crystal, space group, system, method, remark, result
tetragonal Ca₄AuO₅ (calcium gold oxide), "I4/m, #87", -, SCAN+rVV10, -, density of states N(E) averaged over approximately EF ± 0.2 eV 0.422 states/eV per atom
orthorhombic BiAuOS, "Cmme, #67", -, PBEsol+SOC, -, density of states N(E) averaged over approximately EF ± 0.2 eV 0.047 states/eV per atom
orthorhombic Ta-Ir-Cu compound Ta₄IrCu₃, "Pmmm, #47", +2.25% uniaxial strain along [010], DFT-HSE06, -, density of states N(E) averaged over approximately EF ± 0.2 eV 0.616 states/eV per atom; strain energy Es 2.090 meV per atom; longitudinal stress in uniaxial tension (+) or compression (−) 2.094 GPa
Ir8Ga, I4/mmm, -, DFT-HSE06, -, density of states N(E) averaged over approximately EF ± 0.2 eV 0.751 states/eV per atom
W5Co, Cmmm, "-2.25% uniaxial strain along [100], other dimensions held", DFT-r2SCAN, -, density of states N(E) averaged over approximately EF ± 0.2 eV 0.516 states/eV per atom; degree of spin polarisation around EF 6.08 %; maximum local spin moment 1.740 μ_B
FePt2Ni, Pmmm, -, MS-B86bl, -, density of states N(E) averaged over approximately EF ± 0.2 eV 0.808 states/eV per atom; mean carrier speed at the Fermi energy 3.658 10⁵ m/s; degree of spin polarisation around EF -53.27 %; maximum local spin moment 3.208 μ_B
tetragonal Al₂PtRhFe₂Ti₂, "P4̄m2, #115", -, DFT-PBEsol, doubtful, density of states N(E) averaged over approximately EF ± 0.2 eV 0.399 states/eV per atom; degree of spin polarisation around EF 3.63 %; maximum local spin moment 0.890 μ_B
BaCu2SnGe, I4mm, "+2.4% biaxial strain in the (001) plane, other dimensions held", DFT-PBEsol, -, "density of states N(E) averaged over approximately EF ± 0.2 eV 0.426 states/eV per atom; strain energy Es 11.84 meV per atom; average in-plane normal stress (+ tensile, − compressive) 3.507 GPa"
monoclinic FeCo₂Ge₄ (iron cobalt germanide), "C2/m, #12", -, DFT-PBEsol, -, density of states N(E) averaged over approximately EF ± 0.2 eV 0.535 states/eV per atom; degree of spin polarisation around EF -25.49 %; maximum local spin moment 0.346 μ_B
trigonal Fe-Co-Pt compound Fe₂Co₃Pt, "P3̄m1, #164", "+2.4% uniaxial strain along [0001], other dimensions held", DFT-PBEsol, -, density of states N(E) averaged over approximately EF ± 0.2 eV 0.818 states/eV per atom; degree of spin polarisation around EF -56.93 %; maximum local spin moment 2.672 μ_B; strain energy Es 8.170 meV per atom; longitudinal stress in uniaxial tension (+) or compression (−) 9.405 GPa
tetragonal Sc₂CoAl₄Ge₂ (scandium cobalt aluminum germanide), "I4/mmm, #139", -2.4% biaxial strain in the (100) plane, DFT-HSE06, -, "density of states N(E) averaged over approximately EF ± 0.2 eV 0.196 states/eV per atom; strain energy Es 15.51 meV per atom; average in-plane normal stress (+ tensile, − compressive) -6.504 GPa"
NiRhF6, R-3, on the lattice of GeRhF6, DFT-PBEsol, -, density of states N(E) averaged over approximately EF ± 0.2 eV 0.693 states/eV per atom; degree of spin polarisation around EF -81.89 %; maximum local spin moment 1.720 μ_B
hexagonal TiNiGe (titanium nickel germanide), "P6̄2m, #189", -, optPBE-vdW, -, density of states N(E) averaged over approximately EF ± 0.2 eV 0.686 states/eV per atom
tetragonal SrPdZnAs₂ (strontium palladium zinc arsenide), "I4̄m2, #119", -, MS-B86bl, -, density of states N(E) averaged over approximately EF ± 0.2 eV 0.446 states/eV per atom
Y5NiS4, I4/m, -, DFT-PBEsol, -, density of states N(E) averaged over approximately EF ± 0.2 eV 0.602 states/eV per atom; arithmetic mean of the Voigt and Reuss shear moduli 49.82 GPa; isotropic Young's modulus in the Voigt–Reuss–Hill (VRH) scheme 127.0 GPa; elastic modulus C11 188.5 GPa; elastic modulus C12 56.81 GPa; elastic modulus C13 40.92 GPa
AgSnSb, P3m1, +1% biaxial strain in the (0001) plane, DFT-HSE06, -, density of states N(E) averaged over approximately EF ± 0.2 eV 0.376 states/eV per atom; mean carrier speed at the Fermi energy 9.012 10⁵ m/s
tetragonal Ti-Cu-Al compound TiCuAl₂, "P4/mmm, #123", -, DFT-r2SCAN, -, density of states N(E) averaged over approximately EF ± 0.2 eV 0.477 states/eV per atom; mean carrier speed at the Fermi energy 4.548 10⁵ m/s; arithmetic mean of the Voigt and Reuss shear moduli 77.89 GPa; isotropic Young's modulus in the Voigt–Reuss–Hill (VRH) scheme 194.7 GPa; elastic modulus C11 213.7 GPa; elastic modulus C12 79.04 GPa
TaNb2, Fd-3m, -, DFT-PBEsol, -, density of states N(E) averaged over approximately EF ± 0.2 eV 0.780 states/eV per atom
monoclinic Bi₄Sb₃Se, "Pm, #6", -, DFT (LDA), -, density of states N(E) averaged over approximately EF ± 0.2 eV 0.504 states/eV per atom
trigonal Fe-Al-Sn compound Fe₃Al₂Sn, "P3̄m1, #164", -, DFT (LDA), -, density of states N(E) averaged over approximately EF ± 0.2 eV 1.020 states/eV per atom; degree of spin polarisation around EF -43.91 %; arithmetic mean of the Voigt and Reuss shear moduli 108.9 GPa; isotropic Young's modulus in the Voigt–Reuss–Hill (VRH) scheme 276.7 GPa; elastic modulus C11 360.8 GPa; elastic modulus C12 129.9 GPa
rhombohedral Pd-Cu-Sn compound PdCuSn₆, "R3̄, #148", on the lattice of PdAuSn6, HSE12, doubtful, density of states N(E) averaged over approximately EF ± 0.2 eV 0.361 states/eV per atom
L11 PtCu, R-3m, -1% uniaxial strain along [11-20], rMGGAC, "doubtful: the run may have ended in a false, metastable or unconverged electronic or spin state", density of states N(E) averaged over approximately EF ± 0.2 eV 0.451 states/eV per atom; mean carrier speed at the Fermi energy 7.263 10⁵ m/s
rhombohedral MgTi₂TaO₆ (magnesium titanium tantalum oxide), "R3, #146", -, BEEF-vdW, "doubtful: the average over energy may be far from the value at the Fermi level itself, and can even change the other way", density of states N(E) averaged over approximately EF ± 0.2 eV 0.479 states/eV per atom
tetragonal Zr-Mo-Ir compound Zr₄MoIr₃, "I4/mmm, #139", -, AM05, -, density of states N(E) averaged over approximately EF ± 0.2 eV 0.461 states/eV per atom
LuHfZr2N4, P2/m, -, DFT-r2SCAN, -, density of states N(E) averaged over approximately EF ± 0.2 eV 0.268 states/eV per atom; arithmetic mean of the Voigt and Reuss shear moduli 170.6 GPa; isotropic Young's modulus in the Voigt–Reuss–Hill (VRH) scheme 416.3 GPa; Hill-averaged Poisson ratio 0.220; vL (polycrystal) 6.861 km/s; shear sound speed (polycrystalline) 4.109 km/s
hexagonal titanium diselenide (TiSe₂), "P6₃mc, #186", +0.8% biaxial strain in the (0001) plane, rev-vdW-DF2, "doubtful: the average over energy may be far from the value at the Fermi level itself, and can even change the other way", density of states N(E) averaged over approximately EF ± 0.2 eV 0.351 states/eV per atom
tetragonal Ti-Ru-Al compound TiRu₅Al₄, "P4/mmm, #123", at 5 GPa, AM05, -, density of states N(E) averaged over approximately EF ± 0.2 eV 0.743 states/eV per atom
hexagonal ordered TaRhGa₀.₅Al₀.₅, "P6̄m2, #187", -, WC, -, density of states N(E) averaged over approximately EF ± 0.2 eV 0.527 states/eV per atom
monoclinic Os₂Y₂CGe₂, "C2/m, #12", on the lattice of Y2Fe2CGe2, DFT-PBEsol, -, density of states N(E) averaged over approximately EF ± 0.2 eV 0.433 states/eV per atom
orthorhombic chromium monoboride (CrB), "Cmcm, #63", +1.5% shear strain between [001] and [100], r2SCAN+rVV10, -, density of states N(E) averaged over approximately EF ± 0.2 eV 0.599 states/eV per atom; mean carrier speed at the Fermi energy 3.635 10⁵ m/s; strain energy Es 1.747 meV per atom; shearing stress (τ) 4.565 GPa
Nb3MoN4, P-6m2, +1.5% biaxial strain in the (0001) plane, rev-vdW-DF2, -, "density of states N(E) averaged over approximately EF ± 0.2 eV 0.316 states/eV per atom; strain energy Es 9.690 meV per atom; average in-plane normal stress (+ tensile, − compressive) 9.874 GPa"
tetragonal Cu-Ir-Al compound Cu₂IrAl₃, "P4/mmm, #123", -, v2-sregTM, -, density of states N(E) averaged over approximately EF ± 0.2 eV 0.321 states/eV per atom